Calculated properties

[HSE06] YGaAl2N4 (yttrium gallium aluminum nitride) (space group #8), keeping the ScGaAl2N4 lattice: calculated band gap = 3.74 eV
[r2SCAN+SOC] BaMg2Ge2 (barium magnesium germanide) (space group #139): calculated band gap = 0.00 eV
[r2SCAN] Mg-Hf-Ir-Al compound MgHfIrAl (space group #216): calculated band gap = 1.23 eV
[DD-r2SCANH] Na2CdZn3AlGaO8 (space group P1): calculated band gap = 4.59 eV